crystal, case, functional, remark, result
"Si0.5Ge0.5(100)-(2×1), with one F on each dimer atom", "etch step (*Si)2(*SiF)GeF + HF(g) → (*Si)2GeF2 + *SiHF (HF breaking the Ge-Si dimer bond), Ge site, starting bonds (Å): F 1.74, Si 2.40, Si 2.41, Si 2.46, cell 1.22 nm²", HSE06-D3(BJ)//r²SCAN+rVV10, not checked against measurements; one random arrangement of the alloy, adsorption energy before reaction (negative if bound) -0.46 eV
"hydroxylated α-cristobalite SiO2(101) (single silanols, 4.9 OH/nm²)", "reaction Mg-O-H* + SiMe3(NMe2) → Mg-O-SiMe3* + HNMe2 (next cycle's ligand exchange; following O-H* + MgCp2 → O-Mg(C5H5)* + CpH and then O-Mg(C5H5)* + H2O → O-Mg(OH)* + CpH; the grafted Mg is bonded to two O and one OH of the surface), computational cell spanning 1.63 nm^2", r²SCAN+rVV10, not checked against measurements; the reference surface relaxed to a lower form; the starting fragment isn't quite the equation's, reactant adsorption energy (negative if bound) -1.05 eV
"Si(110), with one H on each top Si atom", "etch step (*Si)(*SiH)SiI2 + I(g) → (*SiH)SiI3 + *Si• (I• breaking the Si-Si back bond; once the site has reacted with 1 HI), 1.25 nm² cell", RPBE//r²SCAN+rVV10, not checked against measurements; without the halogen atom's spin-orbit coupling, adsorption energy before reaction (negative if bound) -0.23 eV; product energy with respect to the separated reactants -2.11 eV
β-Si3N4(0001) with NH2 and NH coverages of 6.0 and 6.0 nm⁻², "etch step (*N)2(*NH)Si(CH3) + HF(g) → (*N)2(*NH)SiF + CH4(g) (HF replacing CH3), lateral cell size: 1.50 nm²", HSE06-D3(BJ)//r²SCAN+rVV10 with a ωB97M-V cluster correction, not checked against measurements, reactant adsorption energy (negative if bound) -0.73 eV; energy of reaction for infinitely separated reactants and products -1.75 eV; relative energy of the adsorbed product state (separated reactants = 0) -1.90 eV; desorption energy of the gas-phase product 0.15 eV
clean platinum (111) surface, "reaction H2O → OH* + H* (dissociative adsorption), 1.07 nm² simulation cell", r²SCAN+rVV10, not checked against measurements; its electronic state is in doubt, "adsorption energy before reaction (negative if bound) -0.51 eV; E_rxn (product vs. separated reactants) 0.17 eV; reaction energy ΔE, separated reactants → product, at the most favorable site found 0.06 eV"
fluorinated m-ZrO2(-111) with 18.0 F/nm², "ligand transfer F* + BCl3 → Cl* + BFCl2, which hands Cl to a top Zr atom (originally bonded to 5 F and 3 O; already with 1 Cl in place of as many F), in-plane supercell area: 1.33 nm2", r²SCAN+rVV10, "not checked against measurements; the starting surface has a lower form; the surface is metastable, as it has a lower form", "adsorption energy before reaction (negative if bound) -0.44 eV; net reaction energy including product desorption, relative to the separated reactants, for the lowest-energy surface form found -0.02 eV"
clean AlAs(001)-c(4×4)β, "reaction HCl(g) → Cl* + H* (dissociative adsorption) at the two atoms of one dimer (bare As and bare As), the dimer is the middle one of its block, 1.28 nm² cell", RPBE//r²SCAN+rVV10, not checked against measurements, reactant adsorption energy (negative if bound) 0.07 eV; energy change on forming the product from the separated reactants 0.91 eV
bare GaN(10-10), "reaction SiH3(NiPr2) → SiH3* + NiPr2* (dissociative adsorption), computational cell spanning 0.99 nm^2", RPBE//r²SCAN+rVV10, not checked against measurements, reactant adsorption energy (negative if bound) 0.59 eV
Ge(111) with one Br bonded to every outermost Ge atom, "etch step (*Ge)3GeBr + HCl(g) → (*Ge)2GeBrCl + *GeH (HCl breaking the Ge-Ge back bond), in-plane supercell area: 1.25 nm2", HSE06-D3(BJ)//r²SCAN+rVV10, not checked against measurements, adsorption energy before reaction (negative if bound) -0.20 eV; product energy with respect to the separated reactants 1.77 eV
LaF3 (0001), "ligand transfer F* + BCl3 → Cl* + BFCl2, which hands Cl to a top La atom (originally bonded to 9 F; already with 1 Cl in place of as many F), in-plane supercell area: 1.33 nm2", ωB97M-V//r²SCAN+rVV10, not checked against measurements, adsorption energy before reaction (negative if bound) -1.34 eV
uncovered InAs (110) crystal face, "etch step Br2(g) → Br (on 1 As) + Br (on 1 In) (Br2 breaking its Br-Br bond), lateral cell size: 1.57 nm²", HSE06-D3(BJ)//r²SCAN+rVV10, not checked against measurements, reactant adsorption energy (negative if bound) -0.84 eV; energy of reaction (infinitely separated reactants to product) -2.58 eV
bare nickel (100) facet, "etch step HF(g) → F (on 2 Ni) + H (on 2 Ni) (HF breaking its H-F bond), in-plane supercell area: 0.96 nm2", rev-vdW-DF2//r²SCAN+rVV10, not checked against measurements, adsorption energy before reaction (negative if bound) -0.07 eV; product energy with respect to the separated reactants -0.83 eV
"hydroxylated monoclinic HfO2(-111), with 2.3 terminal OH, 2.3 bridging OH and 2.3 H2O per nm²", "reaction O-H* + AlMe3 → O-AlMe2* + CH4 (first ligand exchange), 1.31 nm² cell", r²SCAN+rVV10, not checked against measurements; other bonds change too, adsorption energy before reaction (negative if bound) -1.66 eV
5-coordinated surface site of ScF3 (100), "ligand transfer F* + Al(C2H5)3 → C2H5* + AlF(C2H5)2, which hands C2H5 to a top Sc atom (originally bonded to 5 F), in-plane supercell area: 1.62 nm2", r²SCAN+rVV10, not checked against measurements, "adsorption energy before reaction (negative if bound) -2.19 eV; reaction energy with products still adsorbed, relative to the separated reactants -1.12 eV; net reaction energy including product desorption, relative to the separated reactants, for the lowest-energy surface form found 0.70 eV"
"amorphous Si2N2O surface with 1.7 NH2/nm², 3.4 OH/nm² and 3.4 NH/nm²", "etch step (*NH)2(*O)Si(OH) + H2O(g) → (*NH)2Si(OH)2 + *OH (H2O breaking the Si-O back bond), central Si with r(Si–O) = 1.62, 1.66 Å and r(Si–N) = 1.70, 1.73 Å before reaction, scissile bond 1.66 Å, A_cell = 1.18 nm²", rev-vdW-DF2//r²SCAN+rVV10, "not checked against measurements; one patch of a glass that a learned potential made; one site of one small amorphous model; the surface is metastable, as it has a lower form", reactant adsorption energy (negative if bound) -0.68 eV
otherwise H-covered 2×1 surface of diamond(001), "reaction BH3(g) → BH2* + H* (dissociative adsorption) at the two atoms of one dimer (bare C and bare C), 1.01 nm² simulation cell", ωB97M-V//r²SCAN+rVV10 with a CCSD(T) cluster correction, not checked against measurements, adsorption energy before reaction (negative if bound) -0.11 eV; E_rxn (product vs. separated reactants) -3.65 eV
MgF2 (110), "ligand transfer F* + HCOOH → HCOO* + HF, which hands HCOO to a top Mg atom (originally bonded to 5 F), in-plane supercell area: 1.58 nm2", ωB97M-V//r²SCAN+rVV10, not checked against measurements, "adsorption energy before reaction (negative if bound) -1.49 eV; reaction energy at infinite separation of both reactants and products -0.42 eV; reaction energy with products still adsorbed, relative to the separated reactants -1.60 eV; E_des of the gaseous product 1.17 eV"
otherwise H-passivated 4H-SiC(0001) surface with bilayer-high steps, "reaction H(g) + SiH2Cl* → SiH2* + HCl(g) (abstraction by a radical) at a surface C atom at a step's edge, next to an H-covered C atom, in-plane cell area 2.62 nm²", ωB97M-V//r²SCAN+rVV10, not checked against measurements, adsorption energy before reaction (negative if bound) -0.11 eV; E_rxn (separated products vs. separated reactants) 0.14 eV; energy change from separated reactants to products still adsorbed on the surface 0.07 eV; product desorption energy 0.07 eV
hydroxylated α-Al2O3(0001) surface bearing 15.3 bridging OH per nm², "reaction O-H* + SiBr4 → O-SiBr3* + HBr (first ligand exchange), computational cell spanning 1.37 nm^2", rev-vdW-DF2//r²SCAN+rVV10, not checked against measurements, reactant adsorption energy (negative if bound) -0.49 eV; energy of reaction ΔEr (reactants and products both separated) -0.32 eV; energy of the separated products relative to the separated reactants for the best site identified -0.47 eV
HfF4 (100), "ligand transfer F* + Sn(CH3)4 → CH3* + SnF(CH3)3, which hands CH3 to a top Hf atom (originally bonded to 6 F), in-plane supercell area: 1.52 nm2", r²SCAN+rVV10, not checked against measurements, "adsorption energy before reaction (negative if bound) -0.55 eV; reaction energy at infinite separation of both reactants and products 1.16 eV; reaction energy with products still adsorbed, relative to the separated reactants -0.66 eV; E_des of the gaseous product 1.82 eV"
GaP(001)-2×2:H, "reaction Ga(C2H5)3(g) + H* → Ga(C2H5)2* + C2H6(g) (exchange with a surface group; the molecule's C atom bonds to the surface group's H atom, and the rest of the molecule stays on the surface) at a surface P atom, 1 H/dimer, cell area 1.18 nm²", HSE06-D3(BJ)//r²SCAN+rVV10, not checked against measurements, adsorption energy before reaction (negative if bound) -1.41 eV; E_rxn (separated products vs. separated reactants) -1.75 eV; energy change from separated reactants to products still adsorbed on the surface -1.69 eV
otherwise hydrogen-covered InN(0001) surface, "reaction N2H4(g) + CH3* → N2H3* + CH4(g) (exchange with a surface group; the molecule's H atom bonds to the surface group's C atom, and the rest of the molecule stays on the surface) at a surface In atom, θ_H = 0.75 ML, neighbouring In site occupied by H, cell area 1.30 nm²", HSE06-D3(BJ)//r²SCAN+rVV10, not checked against measurements, adsorption energy before reaction (negative if bound) -1.66 eV; energy change from separated reactants to products still adsorbed on the surface -0.54 eV
"hydroxylated anatase TiO2(001), with 4.7 terminal OH per nm²", "reaction OH* + HCOOH → O2CH* + H2O (surface group's replacement), 1.28 nm² cell", r²SCAN+rVV10, not checked against measurements, adsorption energy before reaction (negative if bound) -0.89 eV; E_rxn (separated products vs. separated reactants) -0.03 eV; energy change from separated reactants to products still adsorbed on the surface -0.71 eV; product desorption energy 0.68 eV
otherwise bare β2(2×4)-reconstructed GaAs(001) surface, "reaction AsH2C(CH3)3(g) + Cl* → AsHC(CH3)3* + HCl(g) (exchange with a surface group; the molecule's H atom bonds to the surface group's Cl atom, and the rest of the molecule stays on the surface) at a surface Ga atom at the trench's edge, next to an H-covered As atom, in-plane cell area 2.55 nm²", rev-vdW-DF2//r²SCAN+rVV10, not checked against measurements, adsorption energy before reaction (negative if bound) -0.93 eV; E_rxn (separated products vs. separated reactants) 0.27 eV; energy change from separated reactants to products still adsorbed on the surface -0.23 eV; product desorption energy 0.49 eV
bare alpha-MoO3(010), "ligand transfer O* + TaF5 → O-TaF4* + F*, which hands F to a top Mo atom (originally bonded to 6 O), in-plane supercell area: 1.29 nm2", ωB97M-V//r²SCAN+rVV10, not checked against measurements; the slab may be too thin, "adsorption energy before reaction (negative if bound) -0.76 eV; ΔE_rxn (separated reactants → product, most favourable site found) -0.06 eV"
"surface-fluorinated wurtzite ZnO(10-10), θ(F) = 11.9 nm⁻²", "ligand transfer F* + BF2Cl → Cl* + BF3, which hands Cl to a top Zn atom (originally bonded to 4 F and 1 O), in-plane supercell area: 1.34 nm2", HSE06-D3(BJ)//r²SCAN+rVV10, "not checked against measurements; the surface is metastable, as it has a lower form", "adsorption energy before reaction (negative if bound) -0.95 eV; reaction energy at infinite separation of both reactants and products -1.25 eV; reaction energy with products still adsorbed, relative to the separated reactants -1.98 eV; E_des of the gaseous product 0.73 eV"
"hydroxylated bixbyite Y2O3(111), with 3.1 bridging OH per nm²", "reaction O-H* + Si2Cl6 → O-Si(SiCl3)Cl2* + HCl (first ligand exchange; SiCl3 = trichlorosilyl), 1.94 nm² cell", r²SCAN+rVV10, not checked against measurements, "adsorption energy before reaction (negative if bound) -2.72 eV; ΔE_rxn from the separated reactants to the separated products, at the most favourable site found -1.30 eV"
Ge(001)-(2×1)-H surface, "reaction SiHCl3(g) + H* → SiHCl2* + HCl(g) (exchange with a surface group; the molecule's Si atom gives one of its own H atoms to the leaving group, and takes the surface's) at a surface Sn atom next to Ge, 2.56 nm² simulation cell", ωB97M-V//r²SCAN+rVV10, not checked against measurements, adsorption energy before reaction (negative if bound) -0.39 eV; E_rxn (separated products vs. separated reactants) 0.36 eV; energy change from separated reactants to products still adsorbed on the surface 0.22 eV; product desorption energy 0.14 eV
unpassivated clean GaAs(110) surface, "reaction Ga(CH3)3(g) → Ga(CH3)2* + CH3* (dissociative adsorption; Ga(CH3)2 goes to the Bi atom and CH3 to the Ga atom) at two bonded surface atoms (bare Ga and bare Bi), 1.35 nm² simulation cell", RPBE//r²SCAN+rVV10, not checked against measurements, adsorption energy before reaction (negative if bound) 0.60 eV; E_rxn (product vs. separated reactants) 0.01 eV